{"formula": "Ba3P2Se8", "sg": "P21/c, #14", "xc": "hybrid DFT (HSE06)", "calculated least direct gap [eV]": 2.04, "calculated band gap with spin-orbit coupling [eV]": 2.04}